Computed values

Y2RuPdC (P4/mmm) by r2SCAN meta-GGA → R at λ = 450 nm 39 %, R at λ = 550 nm 42 %, R at λ = 633 nm 49 %, R at λ = 650 nm 50 %
Mg5Sc3 (Im-3m) by r2SCAN meta-GGA → formation energy -0.04 eV per atom